We ran r2SCAN molecular dynamics on one impact of a neutral 50 eV Ar atom on freestanding graphene (incidence along the surface normal, impact parameters of 1.10 Å and 1.11 Å with respect to two first-layer C atoms, surface temperature 0 K, depth counted downward from the top host atom) (remark: one trajectory, not a mean) and found that its depth coordinate of the projectile at time 30.8 fs is 0.00 Å, its depth coordinate of the projectile at time 50.4 fs is 0.50 Å, its depth coordinate of the projectile at time 131.9 fs is 0.48 Å, its depth coordinate of the projectile at time 224 fs is -0.87 Å, its depth coordinate of the projectile at time 310.5 fs is -2.25 Å and its depth coordinate of the projectile at time 355.4 fs is -3.25 Å. When one impact of a neutral 50 eV Ar atom on adsorbate-free Mo(110) (incident angle 55° (0° = normal), undeflected path 1.28 Å from one Mo and 1.59 Å from a second, both in the top layer, sample at 0 K, depths referenced to the topmost host atom, negative outward) is calculated with r2SCAN molecular dynamics (remark: one trajectory, not a mean), the depth coordinate of the projectile at time 0.8 fs is -4.18 Å, the depth coordinate of the projectile at time 5 fs is -3.80 Å, the depth coordinate of the projectile at time 9.2 fs is -3.43 Å, the depth coordinate of the projectile at time 13.4 fs is -3.06 Å, the depth coordinate of the projectile at time 17.6 fs is -2.69 Å and the depth coordinate of the projectile at time 21.8 fs is -2.32 Å.